Computed values

Formula, Symmetry, System, Method, Remark, Result
copper-containing Σ = 5 (001) twist boundary in face-centred cubic Rh, -, "dopant on Rh site, 2.77 dopant atoms/nm²", PBEsol + Landauer transport, the same calculation in r2SCAN missed its lab check on pure metals' clean boundaries; may not be converged, increase in resistance-area product over the clean boundary 0.047 fΩ m²; area-normalized resistance 0.468 fΩ m²; average electron reflection coefficient 52.5 %; conductance per area from the Landauer formula 1.121 ×10¹⁵ S/m²
electron-induced loss of a singly charged hydrogen cation from gas-phase RuH2(PF3)3 leaving neutral RuH(PF3)3 and 2 free electrons, -, -, r²SCAN-D4//ωB97X-D3(BJ), not checked against measurements, thermochemical onset at 0 K 16.63 eV
HCN on the Al/Sc-terminated (111) surface of Al3Sc, -, -, r²SCAN+rVV10//rev-vdW-DF2, the same calculation in rev-vdW-DF2 missed its lab check, "binding energy to the surface (negative if bound) -1.94 eV; formation energy (gas-phase references: CH4, NH3, H2) 1.65 eV"
clean Mo(110), -, "surface Mo atom (bonded to 10 Mo, and to 3 C of the adsorbate; 0.1 Å above the adsorbate-free surface's top heavy atom) beside intact adsorbed acetylacetone (enol), surface coverage 0.89 nm⁻²", r²SCAN ΔSCF on r²SCAN+rVV10 geometries, "its lab check passed, but had no case like this", binding energy E_b of the molybdenum 3d5/2 level with respect to the Fermi energy after calibration to one experimental line 227.81 eV; ΔE_B(Mo 3d5/2) relative to the substrate line -0.09 eV; Mo 3d5/2 BE shift from the substrate line (initial-state part only) -0.01 eV; Mo 3d5/2 final-state shift vs. the substrate line -0.08 eV
an adlayer of atomic O on Si-terminated C54-TiSi2(111), -, 1.36 nm² cell, rev-vdW-DF2, "the surface itself rearranges; at best metastable in rev-vdW-DF2; may be far too high, as forms that rebuild the surface were set aside", eΦ at an adsorbate coverage of 18.4 per nm² 6.65 eV; average QTAIM (Bader) charge per adsorbate at 18.4 nm⁻² -1.52 e
pristine NiSi(010) in the Pnma setting with b as the smallest lattice parameter, -, "Mo atom (in Cl3MoO; bonded to O and 3 Cl, and to Si of the surface) of reacted MoOCl4 (split into Cl3MoO (on Ni and Si) and Cl (on Si)), surface coverage 0.89 nm⁻²", r²SCAN ΔSCF on r²SCAN+rVV10 geometries, "its lab check passed, but had no case like this; the thin slab distorts; the surface is metastable, as it has a lower form; its calibration, in a metal, may not carry over; other products may be lower; less sure for a transition metal in a compound", binding energy E_b of the molybdenum 3d5/2 level with respect to the Fermi energy after calibration to one experimental line 228.57 eV
ZnInGaO4, R3m, "interstitial Al, with the pure elements as reservoirs", rev-vdW-DF2 with HSE06 band edges, a lower state may be missing; the guest may have taken a host atom's site; an unsure finite-size correction; not checked against measurements, formation energy with the Fermi level at midgap -4.15 eV; most stable charge state with the Fermi level at midgap 3 e
N/W(110) adlayer system with atomic N, -, cell cross-section 1.14 nm^2, rev-vdW-DF2, -, eΦ at an adsorbate coverage of 14.1 per nm² 6.15 eV; average QTAIM (Bader) charge per adsorbate at 14.1 nm⁻² -1.27 e